Simulation summary

## AgSe (space group F$\bar{4}$3m), (110) facet, slab thickness = 10.5 Å
DFT-PBE results
surface energy: 0.24 J/m^2

## rutile vanadium(IV) oxide (space group P4$_{2}$/mnm), (100) facet, slab thickness = 9.1 Å
DFT-PBEsol results
mean nearest-neighbour distance: 1.830 Å
extent of the slab's atomic coordinates along the surface normal: 8.770 Å
minimum nearest-neighbour distance: 1.748 Å